Computed values

Crystal  Space group  System  Method  Remark  Result
Ti3Se5  C2/c  -  GFN1-xTB (tight binding)  -  mean atomic volume 20 Å^3/atom
HfZrTiN2  Cm  -  r2SCAN+rVV10  -  mean density of states in a window of roughly ±0.2 eV centred on E_F 0.389 states/eV per atom
ordered In0.375Ga0.5Al0.125As  Pm, monoclinic  -  r2SCAN meta-GGA  -  minimum first-shell distance around In 2.585 angstrom; longest center-to-vertex distance in the In coordination polyhedron 2.638 angstrom
CuTa2Sb3  P-4m2  -  SOGGA  without LO-TO splitting  maximum zone-center phonon frequency (no LO-TO splitting) 212 cm⁻¹
Al4AsSb3  R3m  -  DFT (PBEsol)  -  reciprocal of the direction-averaged inverse hole effective mass 0.181 m_e; arithmetic mean of the Voigt and Reuss shear moduli 30.37 GPa; aggregate Young's modulus Y (VRH) 77.35 GPa; c11 101.9 GPa; c12 35.96 GPa
Ca2CdSbBi  Cmc2_1, orthorhombic  -  MACE-MPA-0 (machine-learned potential)  -  mean atomic volume 31 Å^3/atom
ordered Cs0.5Na0.5Br  P4/nmm, tetragonal  lattice parameters set to CsAgBr2 values  HSE12s  -  theoretical minimum direct energy gap 5.471 eV
rhombohedral lanthanum ferrite  -  +2% uniaxial deformation along [11-20]  r2SCAN meta-GGA  doubtful: the cells may differ in a second way, such as a distortion that only some of them made, so their differences needn't come from the stated change  mean density of states in a window of roughly ±0.2 eV centred on E_F 0.144 states/eV per atom; spin polarization ratio near the Fermi energy -15.31 %; strain-induced change in total energy 2.434 meV atom⁻¹